Task: estimate the PBE0@PBE result for the orthorhombic ordered Ge0.5Si0.5O2(010) surface (Cmmm) (12.3 Å film).
Answer: calculated smallest direct gap 5.018 eV